Simulation summary

| compound | space group | case | functional | E_form [eV] |
|---|---|---|---|---|
| Co3NiAl4 | #123 | neutral Ni monovacancy, 32-atom supercell, referenced to the pure elements | PET-OMat-S (machine-learned potential) | 1.24 |